First-principles data

compound, space group, system, measured, method, result
LaOs4As12, Im-3, at 3 GPa, "LaOs4As12 (filled skutterudite, Im-3) at ambient pressure: band gap = 0 eV (a metal, no gap)", DFT-PBEsol, computed bandgap 0.00 eV
La4Ag2PbGa, R-3m, -, -, MACE-MPA-0 (machine-learned potential), volume 28.8 Å³ per atom
ordered Mn3Si1.5Ge0.5, #160, at 6 GPa, -, DFT-PBEsol, lattice parameter a 4.868 Å; lattice constant c 17.67 Å; crystal density 6.682 g/cm³; mean nearest-neighbor separation 2.399 Å; minimum first-shell distance around Si 2.383 Å; distance from silicon to the furthest atom in its first coordination sphere 2.456 Å
Ce2Ni4InSi3 (cerium nickel indium silicide), #115, -, -, DFT-PBEsol, formation energy per atom -0.69 eV per atom